{"compound": "gas-phase dissociative ionization e⁻ + ZrF4(thf) → ZrF4⁺ + THF + 2 e⁻", "system": "thf: tetrahydrofuran", "method": "ωB97M-V//ωB97X-D3(BJ)", "remark": "not checked against measurements", "thermodynamic threshold energy at 0 K [eV]": 14.81}
{"compound": "Ni(PF3)⁺ + CO + 2e⁻ channel in electron ionization of gas-phase Ni(CO)(PF3)", "method": "ωB97M-V//ωB97X-D3(BJ)", "remark": "not checked against measurements; far from the other functionals", "thermodynamic threshold energy at 0 K [eV]": 8.69}
{"compound": "ionizing collision of an electron with a free ZrCl4(AsH3) molecule producing ZrCl3(AsH3) + Cl⁺ + 2e", "method": "r²SCAN-D4//ωB97X-D3(BJ)", "remark": "not checked against measurements", "thermodynamic threshold energy at 0 K [eV]": 17.80}
{"compound": "dissociative electron attachment to gas-phase AlOCl yielding O⁻ and AlCl", "method": "r²SCAN-D4//ωB97X-D3(BJ)", "remark": "not checked against measurements", "thermodynamic threshold energy at 0 K [eV]": 3.06}
{"compound": "gas-phase dissociative ionization e⁻ + EtSH → CH3CH2S + H⁺ + 2 e⁻", "system": "parent molecule: ethanethiol", "method": "CCSD(T)//ωB97X-D3(BJ)", "remark": "not checked against measurements", "thermodynamic threshold energy at 0 K [eV]": 17.28}
{"compound": "the gas-phase dissociative ionization e⁻ + Ta(NEt)Cl3 → TaCl3⁺ + NEt + 2 e⁻", "method": "ωB97M-V//ωB97X-D3(BJ)", "remark": "not checked against measurements", "thermodynamic threshold energy at 0 K [eV]": 13.63}
{"compound": "the gas-phase dissociative ionization e⁻ + Ti(OMe)4 → Ti(OMe)3 + OCH3⁺ (rearranged) + 2 e⁻", "method": "ωB97M-V//ωB97X-D3(BJ)", "remark": "not checked against measurements", "thermodynamic threshold energy at 0 K [eV]": 10.98}
{"compound": "gas-phase DEA channel LaCl3(OH2) + e⁻ → LaCl3⁻ + H2O", "method": "CCSD(T)//ωB97X-D3(BJ)", "remark": "not checked against measurements", "thermodynamic threshold energy at 0 K [eV]": -0.50}
{"compound": "the gas-phase dissociative electron attachment e⁻ + TaMe3 → TaMe2 + CH3⁻", "method": "r²SCAN-D4//ωB97X-D3(BJ)", "remark": "not checked against measurements; a ground state's spin is unsure", "thermodynamic threshold energy at 0 K [eV]": 3.12}
{"compound": "ionizing collision of an electron with a free IrCl2Br molecule producing IrCl2 + Br⁺ + 2e", "method": "B2GP-PLYP-D3(BJ)//ωB97X-D3(BJ)", "remark": "not checked against measurements", "thermodynamic threshold energy at 0 K [eV]": 13.78}
{"compound": "the gas-phase dissociative ionization e⁻ + OsCl → Os⁺ + Cl + 2 e⁻", "method": "ωB97M-V//ωB97X-D3(BJ)", "remark": "not checked against measurements; includes a large, rough spin-orbit shift", "thermodynamic threshold energy at 0 K [eV]": 12.07}
{"compound": "the gas-phase dissociative ionization e⁻ + SnF4(AsH3) → SnF3(AsH3)⁺ + F + 2 e⁻", "method": "PBE0-D3(BJ)//ωB97X-D3(BJ)", "remark": "not checked against measurements", "thermodynamic threshold energy at 0 K [eV]": 12.20}
{"compound": "ionizing collision of an electron with a free PdF3 molecule producing PdF2 + F⁺ + 2e", "method": "CCSD(T)//ωB97X-D3(BJ)", "remark": "not checked against measurements; a ground state's spin is unsure", "thermodynamic threshold energy at 0 K [eV]": 19.21}
{"compound": "gas-phase EI fragmentation C2H5F + e⁻ → [C2H5]⁺ + F + 2e⁻", "system": "parent molecule: fluoroethane", "method": "ωB97M-V//ωB97X-D3(BJ)", "thermodynamic threshold energy at 0 K [eV]": 12.82}
{"compound": "gas-phase DEA reaction TiI4 + e⁻ → TiI3⁻ + I", "method": "PBE0-D3(BJ)//ωB97X-D3(BJ)", "remark": "not checked against measurements", "thermodynamic threshold energy at 0 K [eV]": -0.13}
{"compound": "gas-phase dissociative electron attachment e⁻ + GaCl2(dmp) → GaCl2 + dmp⁻", "system": "dmp: 3-dimethylaminopropyl", "method": "B2GP-PLYP-D3(BJ)//ωB97X-D3(BJ)", "remark": "not checked against measurements", "thermodynamic threshold energy at 0 K [eV]": 4.32}
{"compound": "gas-phase dissociative electron attachment e⁻ + MgEtCl → MgCl + C2H5⁻", "method": "PBE0-D3(BJ)//ωB97X-D3(BJ)", "remark": "not checked against measurements", "thermodynamic threshold energy at 0 K [eV]": 2.63}
{"compound": "ionizing collision of an electron with a free GeCl3I molecule producing GeCl3 + I⁺ + 2e", "method": "B2GP-PLYP-D3(BJ)//ωB97X-D3(BJ)", "remark": "not checked against measurements", "thermodynamic threshold energy at 0 K [eV]": 12.83}
{"compound": "gas-phase dissociative electron attachment e⁻ + InMe2(OMe) → InMe(OMe)⁻ + CH3", "method": "CCSD(T)//ωB97X-D3(BJ)", "remark": "not checked against measurements", "thermodynamic threshold energy at 0 K [eV]": 0.86}
{"compound": "gas-phase dissociative electron attachment e⁻ + C6H5Br → C6H4Br⁻ (SMILES Brc1[c]cccc1) + H", "system": "parent molecule: bromobenzene", "method": "ωB97M-V//ωB97X-D3(BJ)", "remark": "not checked against measurements", "thermodynamic threshold energy at 0 K [eV]": 3.05}
{"compound": "gas-phase dissociative electron attachment e⁻ + SiH(NEt2)2 → SiH(NEt2) + NEt2⁻", "method": "r²SCAN-D4//ωB97X-D3(BJ)", "remark": "not checked against measurements", "thermodynamic threshold energy at 0 K [eV]": 1.60}
{"compound": "electron-induced cleavage of a free BCl(OH)2 molecule into neutral BCl(OH), the OH⁺ fragment ion and 2 outgoing electrons", "method": "CCSD(T)//ωB97X-D3(BJ)", "remark": "not checked against measurements", "thermodynamic threshold energy at 0 K [eV]": 19.21}
{"compound": "the gas-phase ion-pair formation e⁻ + SnEt → Sn⁻ + C2H5⁺ + e⁻", "method": "ωB97M-V//ωB97X-D3(BJ)", "remark": "not checked against measurements", "thermodynamic threshold energy at 0 K [eV]": 8.92}
{"compound": "NH2⁻ + WF3 fragmentation channel in DEA to gaseous WF3(NH2)", "method": "ωB97M-V//ωB97X-D3(BJ)", "remark": "not checked against measurements; a ground state's spin is unsure", "thermodynamic threshold energy at 0 K [eV]": 3.14}